Calculated properties

Within non-SCC DFTB (tight binding), 3C-SiC in #216 is found to have a total energy with respect to the P3m1 structure of -101.5 meV per atom.